1. MoGe (#198): HSE06 hybrid DFT (remark: without LO-TO splitting) highest phonon wavenumber at q = 0 (without LO–TO splitting) 315 cm^-1
2. CrFe5Ir2N2 (I4/mmm): DFT-LDA (remark: doubtful: it includes the strain energy of another functional's geometry) ΔH_f -0.27 eV atom⁻¹
3. VTiCN (#160): HISS (remark: without LO-TO splitting) highest phonon wavenumber at q = 0 (without LO–TO splitting) 761 cm^-1
4. Ga7P5Sb2 (R3m), on the lattice of In7P5Sb2: HISS calculated E_gap 0.00 eV